Simulation summary

formula	space group	case	theory	result
Zr4MoIn3	P4/mmm	neutral In vacancy (12-fold site), 32-atom cell, from the pure elements	r2SCAN+SOC	defect formation energy 1.91 eV
Mg5STe4	I-4m2	-	HSE06 hybrid DFT	V/N 31.1 Å^3/atom